Calculated properties

amorphous SiO2 surface bearing 4.1 OH groups per nm², reaction [C6H4N3]* + Hf(NMe2)4 → NMe2* + [C6H4N3]Hf(NMe2)3 (Hf(NMe2)4 = tetrakis(dimethylamido)hafnium) at a full inhibitor layer of benzotriazole (bound by benzotriazole + OH* → C6H4N3* + H2O; 2.1 per nm²), 10 Pa gas pressure, 1.45 nm² cell by transition-state theory on optB88-vdW//r²SCAN+rVV10 (remark: not checked against measurements; an unconfirmed saddle; one patch of a glass that a learned potential made; the slab has a lower form; with estimated vibrations) → log10 of the rate constant of the reaction from the adsorbed state in s⁻¹ (250 °C) 1.3